{"formula": "CoPdSi2", "sg": "P21", "xc": "PBEsol", "shortest distance from Si to its first shell of neighbours [Å]": 2.344, "longest distance from Si to its first shell of neighbours [Å]": 2.984}
{"formula": "NbRuO4", "sg": "Cmmm", "case": "+0.5% biaxial strain in the (010) plane", "xc": "PBEsol", "density of states within about 0.2 eV of the Fermi level [states/eV per atom]": 0.694, "energy relative to the unstrained cell [meV/atom]": 0.972, "mean in-plane stress, positive in tension [GPa]": 3.185}
{"formula": "BAl2N3", "sg": "P63mc", "xc": "PBEsol", "lowest optical phonon at the zone centre (negative if imaginary) [cm⁻¹]": 116.3, "mean electronic relative permittivity": 4.824, "long-wavelength refractive index (mean over directions)": 2.196, "birefringence (extraordinary less ordinary index)": -0.014}
{"formula": "WSiC2", "sg": "Pm", "xc": "PET-MAD-S 1.6 (machine-learned potential)", "bulk modulus [GPa]": 236}
{"formula": "Sn4S3Se5", "sg": "Cm", "case": "+2% biaxial strain in the (100) plane", "xc": "LDA", "volume [Å³ per atom]": 23.8}
{"formula": "TiWRu2", "sg": "P4/mmm", "xc": "PBEsol", "lattice constant a [Å]": 2.949, "lattice constant c [Å]": 6.583, "density [g/cm³]": 12.58, "mean distance to the nearest neighbour [Å]": 2.623}
{"formula": "Cd7Sb", "sg": "P4/mmm", "xc": "SCAN", "remark": "doubtful", "density of states within about 0.2 eV of the Fermi level [states/eV per atom]": 0.408}
{"formula": "α-quartz silicon(IV) oxide", "sg": "P3221", "case": "+2.25% uniaxial strain along [0001]", "xc": "PBEsol", "lowest optical phonon at the zone centre (negative if imaginary) [cm⁻¹]": 112.0, "mean electronic relative permittivity": 2.454, "experimental value": "unstrained SiO2 (α-quartz, P3121): electronic permittivity 2.4"}